Calculated properties

With DD-PBE0 on HSE06 geometries, we obtain for Pd on Hf's site in monoclinic HfO2 (space group P21/c) (charge -3, spin 1/2, about C1 symmetry, nucleus: Hf with 7 O at 1.95 to 2.29 Å, 3.67 Å from the atom with the most spin) (remark: hardly checked against measurements for such a metal; the isotropic part lacks core polarization) an isotropic ¹⁷⁷Hf hyperfine coupling a of 4.79 MHz and an axial ¹⁷⁷Hf hyperfine coupling b (A∥ = a + 2b) of -0.38 MHz.